{"compound": "hydroxylated m-ZrO2(-111) at a bridging OH coverage of 4.5 nm⁻²", "system": "Zr atom (in C6H18N3Zr; bonded to 3 N, and to 2 O of the surface) of the adsorbed product of the step O-H* + Zr(NMe2)4 → O-Zr(NMe2)3* + HNMe2, adsorbate coverage of 0.75 per nm²", "method": "r2SCAN ΔSCF on r2SCAN+rVV10 geometries", "remark": "not checked against measurements; the product may have lower forms; less sure for a transition metal in a compound", "core-level Zr 3d5/2 binding-energy shift (relative to Zr bonded to 4 N in gaseous Zr(NMe2)4) [eV]": 0.04, "initial-state part of the Zr 3d5/2 shift (relative to Zr bonded to 4 N in gaseous Zr(NMe2)4) [eV]": 0.91, "final-state (screening) part of the Zr 3d5/2 shift (relative to Zr bonded to 4 N in gaseous Zr(NMe2)4) [eV]": -0.87}
{"compound": "a-SiO2 with OH coverage of 4.1 nm⁻²", "system": "Zr atom (in a molecule with no bond to the surface; bonded to 3 N and 5 C) of intact adsorbed ZrCp(NMe2)3, adsorbate coverage of 0.69 per nm²", "method": "r2SCAN ΔSCF on r2SCAN+rVV10 geometries", "remark": "not checked against measurements; one small patch, and a learned potential made the glass; the surface is metastable, as it has a lower form; at best metastable, as a reacted form is lower; less sure for a transition metal in a compound", "core-level Zr 3d5/2 binding-energy shift (relative to Zr bonded to 3 N and 5 C in gaseous ZrCp(NMe2)3) [eV]": 0.87, "initial-state part of the Zr 3d5/2 shift (relative to Zr bonded to 3 N and 5 C in gaseous ZrCp(NMe2)3) [eV]": 1.43, "final-state (screening) part of the Zr 3d5/2 shift (relative to Zr bonded to 3 N and 5 C in gaseous ZrCp(NMe2)3) [eV]": -0.56}
{"compound": "clean (0001)-oriented α-Al2O3 surface", "system": "Zr atom (bonded to 3 N and C, and to 3 O of the surface) of intact adsorbed ZrCp(NMe2)3, adsorbate coverage of 0.73 per nm²", "method": "PBEsol ΔSCF on r2SCAN+rVV10 geometries", "remark": "not checked against measurements; partly dissociated, with a bond stretched by over 18%; at best metastable, as a reacted form is lower; less sure for a transition metal in a compound", "core-level Zr 3d5/2 binding-energy shift (relative to Zr bonded to 3 N and 5 C in gaseous ZrCp(NMe2)3) [eV]": 1.24}
{"compound": "Mo(110), with half a layer of O in threefold hollows (2×1)", "system": "Zr atom (in C9H17N2Zr; bonded to 2 N and 5 C, and to 2 O of the surface) of reacted ZrCp(NMe2)3 (split into C9H17N2Zr (on Mo and O) and C2H6N (on Mo)), coverage 0.89 per nm²", "method": "PBEsol ΔSCF on r2SCAN+rVV10 geometries", "remark": "not checked against measurements; other products may be lower; less sure for a transition metal in a compound", "core-level Zr 3d5/2 binding-energy shift (relative to Zr bonded to 3 N and 5 C in gaseous ZrCp(NMe2)3, after adding the adsorbate-free surface's work function) [eV]": 0.61}
{"compound": "InGaZnO4 (amorphous, bare surface)", "system": "Zr atom (bonded to 4 N, and to 2 O of the surface) of intact adsorbed Zr(NMe2)4, adsorbate coverage of 0.86 per nm²", "method": "PBEsol ΔSCF on r2SCAN+rVV10 geometries", "remark": "not checked against measurements; one small patch, and a learned potential made the glass; partly dissociated, with a bond stretched by over 18%; less sure for a transition metal in a compound", "core-level Zr 3d5/2 binding-energy shift (relative to Zr bonded to 4 N in gaseous Zr(NMe2)4) [eV]": 2.08}
{"compound": "clean TiN(100) surface", "system": "Zr atom (bonded to 4 Cl, and to N of the surface) of intact adsorbed ZrCl4, adsorbate coverage of 0.86 per nm²", "method": "PBEsol ΔSCF on r2SCAN+rVV10 geometries", "remark": "not checked against measurements; less sure for a transition metal in a compound", "work-function-corrected Zr 3d5/2 binding energy shift vs. Zr with 4 bonded Cl neighbours in ZrCl4 vapour (Φ of the adsorbate-free surface added) [eV]": -5.77}
{"compound": "adsorbate-free Ir (111) facet", "system": "Zr atom (bonded to 4 N, and to 2 Ir of the surface) of intact adsorbed Zr(NMe2)4, adsorbate coverage of 0.98 per nm²", "method": "RPBE ΔSCF on r2SCAN+rVV10 geometries", "remark": "not checked against measurements; less sure for a transition metal in a compound", "core-level Zr 3d5/2 binding-energy shift (relative to Zr bonded to 4 N in gaseous Zr(NMe2)4, after adding the adsorbate-free surface's work function) [eV]": 0.27}
{"compound": "clean Si(100)-p(2×2) with buckled dimers", "system": "Zr atom (in Cl2Zr; bonded to 2 Cl, and to 3 Si of the surface) of reacted ZrCl4 (split into Cl2Zr (on Si) and 2 × Cl (on Si)), adsorbate coverage of 0.85 per nm²", "method": "r2SCAN ΔSCF on r2SCAN+rVV10 geometries", "remark": "not checked against measurements; other products may be lower; less sure, as electrons probably drifted into a level that the hole pulls down; less sure for a transition metal in a compound", "Zr 3d5/2 CLS relative to Zr coordinated to 4 Cl in an isolated ZrCl4 molecule [eV]": -3.65, "Zr 3d5/2 final-state shift (screening part only) vs. Zr bonded to 4 Cl in ZrCl4(g) [eV]": -2.70}